Computed values

According to MACE-MPA-0 (machine-learned potential), hexagonal YNi2Ga (space group P63/mmc) has a volume of 16.7 Å³/atom.
At the DFT (PBEsol) level, the point defect I(Br) in rock-salt RbBr (space group Fm-3m) (substituted fraction x = 1/16) shows a substitution energy of 0.51 eV.
At the vdW-DF3-opt2 level, L12 Pt3Sn (space group Pm-3m) shows a density of states within about 0.4 eV of the Fermi level of 0.347 states/eV per atom.
According to DFT (PBEsol), the point defect In(Ag) (next to 10 Ag and 2 Au) in trigonal Au2Ag7 (space group P-31m) (substituted fraction x = 1/21) (remark: doubtful) has a density of states within about 0.4 eV of the Fermi level of 0.307 states/eV per atom.
At the PET-OMat-S (machine-learned potential) level, the point defect S(N) (next to 1 In, 2 Sc and 3 Y) in monoclinic Y3Sc3In2N8 (space group P2/m) (substituted fraction x = 1/16) shows a substitution energy of 0.59 eV.
At the DFT (PBEsol) level, the (11-20) surface of BaGeAs (space group P-6m2) (9.2 Å film) shows a work function of 3.17 eV.
At the WC level, a (110)-oriented α-LiMgN surface (space group F-43m) (slab thickness = 5.3 Å) shows an electron affinity of 2.97 eV.
According to DFT (r2SCAN), a (110)-oriented tetragonal Zr3Fe2Rh surface (space group P4/mmm) (slab thickness = 9.0 Å) has a net magnetic moment of 0.33 μB/atom.